Calculated properties

## Mn2CoGe [F-43m], Al substituting for Ge, 1 in 8
BEEF-vdW results
electronic DOS in a window of about ±0.4 eV centered on the Fermi energy: 1.183 states/eV per atom
spin polarization P close to the Fermi level: -35.69 %
net spin magnetic moment per cell: 56.8 μ_B
maximum atom-resolved spin moment: 3.086 μ_B

## (11-20) AlRbPH surface [#186], t_film = 9.9 Å
HLE17 results
IP: 4.2 eV

## cubic double perovskite strontium aluminum tantalate, Ag dopant on a Ta site (Ag_Ta), 1 out of 4
r²SCANh results
theoretical largest gap near E_F: 3.334 eV
theoretical highest occupied to lowest unoccupied eigenvalue gap: 1.580 eV

## (11-20) CdMgSTe surface [#160], t_film = 8.6 Å
r²SCAN+D3(BJ)-ATM results
γ_surf: 0.4 J/m²

## In4AuAg5Sb4 [#2]
PBEsol results
ΔE_f: 0.0 eV per atom

## In2SbSe [P4/mmm], (110) surface, 11.9 Å film
BEEF-vdW results
work function φ: 4.5 eV

## (110) PtMo2Ti3 surface [#123], t_film = 6.7 Å
r²SCAN+SOC results
work function φ: 4.5 eV

## VBr2I [Cmcm], S substituting for Br, 1 in 16
r²SCAN+D3(BJ)-ATM results
remark: doubtful: the cells may differ in a second way, such as a distortion that only some of them made, so their differences needn't come from the stated change
electronic DOS in a window of about ±0.4 eV centered on the Fermi energy: 0.333 states/eV per atom
spin polarization P close to the Fermi level: 98.56 %

## SnGaMgN3 [#9], neutral Ga-on-Mg antisite (Ga_Mg), 36-site supercell, all Δμ = 0 relative to the elemental phases
r²SCAN+D3(BJ)-ATM+SOC results
remark: doubtful: it includes the strain energy of another functional's geometry
formation energy: 2.0 eV

## (110) Al5Cu2Ni2Co surface [#99], t_film = 4.1 Å
r2SCAN results
mean nearest-neighbour (NN) spacing: 2.472 Å
slab thickness d between the centres of the outermost atoms: 2.215 Å
separation of the closest pair of atoms: 2.427 Å

## Mo3WOs2Te8 [P1]
r2SCAN results
ΔE_f: -0.3 eV per atom

## Rh16Al15Sb [Fm-3m]
r²SCAN+rVV10 results
electronic DOS in a window of about ±0.4 eV centered on the Fermi energy: 0.455 states/eV per atom

## InGaSSe [C2/m], As substituting for S, 1 in 6
DD-RSH-CAM results
remark: doubtful
net spin magnetic moment per cell: 0.500 μ_B
maximum atom-resolved spin moment: 0.164 μ_B

## (10-10) MoVSi surface [#189], t_film = 17.2 Å
r2SCAN results
γ_surf: 2.6 J/m²

## NbHfS2Te2 [#10], atomically thin sheet, 2L
LDA results
work function φ: 5.0 eV

## PtB [P-3m1], (11-20) surface, 4.6 Å film
HSE06 results
remark: doubtful
work function φ: 5.2 eV

## La2FeAlO6 [I4/m], neutral Al vacancy, 40-atom cell
HSE06 results
remark: not the ground state; doubtful: the run may have ended in a false, metastable or unconverged electronic or spin state
theoretical largest gap near E_F: 1.175 eV
theoretical highest occupied to lowest unoccupied eigenvalue gap: 0.000 eV
net spin magnetic moment per cell: 9 μ_B
maximum atom-resolved spin moment: 2.332 μ_B

## murdochite-type MnMg6O8, neutral native O interstitial (O_i), 30-site supercell, all Δμ = 0 relative to the elemental phases
r2SCAN results
formation energy: 2.5 eV

## NaLi2AsO4 [Pmn21], N substituting for O (site 2 of 3), 1 in 16
r²SCAN+D3(BJ) results
net spin magnetic moment per cell: 1 μ_B
maximum atom-resolved spin moment: 0.634 μ_B

## GaLa [#15], Sn dopant on a Ga site (Sn_Ga), 1 out of 14
HSE06 results
remark: doubtful: it includes the strain energy of another functional's geometry
substitutional energy: -0.6 eV

## (101) PtIr4V5 surface [#123], t_film = 10.7 Å
r2SCAN results
work function φ: 4.3 eV

## Ti5Co [P63/mmc], (10-10) surface, 14.1 Å film
r2SCAN results
theoretical band gap: 0.0 eV

## (100) GaRh2V surface [#139], t_film = 7.8 Å
HISS results
electronic DOS in a window of about ±0.2 eV centered on the Fermi energy: 0.330 states/eV per atom
spin polarization P close to the Fermi level: -10.22 %
maximum atom-resolved spin moment: 2.335 μ_B

## Nb4MoS10 [R3m], neutral Nb vacancy (site 3 of 4), 45-atom cell, from the pure elements
rVV10 results
formation energy: 5.0 eV

## Cu2RhSc [#123], neutral Sc-site vacancy (V_Sc), 32 atoms/cell
HSE12s results
electronic DOS in a window of about ±0.4 eV centered on the Fermi energy: 0.186 states/eV per atom

## Zn4CaBaO6 [#12]
TM results
remark: doubtful: it includes the strain energy of another functional's geometry
mixing energy relative to BaZn2O3 and CaZn2O3 in the Immm structure: 31.54 meV/atom

## (101) PbCaBa surface [#129], t_film = 4.4 Å
r²SCAN+rVV10 results
IP: 2.5 eV

## HfTiCu2Ge4 [P4mm], Zr substituting for Ti, 1 in 4
HSE06 results
substitutional energy: -0.7 eV

## Ni6Pt5V [#71]
r2SCAN results
average volume per atom: 13 Å3/atom

## Mo7Ta [#123], neutral Mo-site vacancy (V_Mo) (site 1 of 4), Ta-rich limit, 32-atom supercell
r2SCAN results
formation energy: 4.0 eV

## Sc2SnTe4 [#22]
HSE06 results
theoretical band gap: 0.8 eV

## BiZn3Y3Cs3Se8 [#8], mid pair
PET-MAD-S 1.6 (machine-learned potential) results
energy of the pair relative to the two isolated defects: 0.139 eV